Simulation summary

zinc-blende aluminium nitride, Co-for-Al substitution, doped with 12.5% cobalt; BEEF-vdW; net μ_spin per cell: 3.99 μ_B; maximum local spin moment: 2.648 μ_B
MnIn₂GeO₆ (R3, no. 146), Cu-for-Mn substitution, on 1 of 4 sublattice sites; DFT-r2SCAN (remark: doubtful: the moment doesn't fit the electron count, so bands are partly filled on this k-mesh); net μ_spin per cell: 15.2 μ_B; maximum local spin moment: 4.197 μ_B
Hf₃FeRh₂ (P4/mmm, no. 123), Ag-for-Rh substitution, on 1 of 8 sublattice sites; DFT-r2SCAN (remark: doubtful); net μ_spin per cell: 3.621 μ_B
GeS2 (Fdd2), C substituting for S (site 1 of 3), 1 in 24; DFT-r2SCAN; net μ_spin per cell: 2 μ_B; maximum local spin moment: 1.118 μ_B
half-Heusler NbIrGe (F-43m), neutral Ir-on-Ge antisite, 48-atom cell; r2SCAN+D3(BJ); net μ_spin per cell: 0.998 μ_B; maximum local spin moment: 0.379 μ_B
ZnN₆ (P1, no. 1), In-for-Zn substitution, on 1 of 4 sublattice sites; DFT-r2SCAN; net μ_spin per cell: 1 μ_B; maximum local spin moment: 0.202 μ_B
delafossite copper(I) aluminate (R-3m, no. 166), Be-for-Al substitution, on 1 of 7 sublattice sites; r2SCAN+D3(BJ)-ATM; net μ_spin per cell: 1 μ_B; maximum local spin moment: 0.142 μ_B
CrTi₂ZrN₄ (P4/mmm, no. 123), neutral missing Zr atom, 32-site supercell; r2SCAN+rVV10 (remark: doubtful); net μ_spin per cell: 10.88 μ_B
Ba3MnGe2O8 (P-3m1), neutral Ba vacancy (23-fold site), 28-atom cell; DFT-r2SCAN; net μ_spin per cell: 8 μ_B; maximum local spin moment: 4.067 μ_B
zirconium trisulphide (P2₁/m, no. 11), La-for-Zr substitution, on 1 of 8 sublattice sites; r2SCAN+rVV10; net μ_spin per cell: 1 μ_B; maximum local spin moment: 0.070 μ_B
MgCdS₂ (P-4m2, no. 115), neutral missing Cd atom, 32-site supercell; r2SCAN+SOC; net μ_spin per cell: 1.994 μ_B; maximum local spin moment: 0.250 μ_B; maximum absolute local orbital moment: 0.004 μ_B
Na₂TlFeO₄ (P2/m, no. 10), Al-for-Tl substitution, on 1 of 4 sublattice sites; PBEsol+U; net μ_spin per cell: 0.000 μ_B; maximum local spin moment: 4.122 μ_B
Cu₃Nb₂O₈ (P-1, no. 2), Ca-for-Cu substitution (site 1 of 2), on 1 of 6 sublattice sites; BEEF-vdW (remark: not the ground state; doubtful); net μ_spin per cell: 3 μ_B; maximum local spin moment: 0.580 μ_B
Mo₂S₂SeTe, Br-for-Se substitution in a sheet, on 1 of 6 sublattice sites; DFT (LDA) (remark: doubtful: the moment doesn't fit the electron count, so bands are partly filled on this k-mesh); net μ_spin per cell: 0.788 μ_B; maximum local spin moment: 0.293 μ_B
Ca₄IrO₆ (R-3c, no. 167), Ba-for-Ca substitution (6-fold site), on 1 of 16 sublattice sites; TM; net μ_spin per cell: 4 μ_B; maximum local spin moment: 0.616 μ_B
MnZnCr4S8 (F-43m), neutral Zn-on-Cr antisite, 28-atom cell; PBEsol+U (remark: doubtful: the moment doesn't fit the electron count, so bands are partly filled on this k-mesh); net μ_spin per cell: 11.78 μ_B; maximum local spin moment: 4.406 μ_B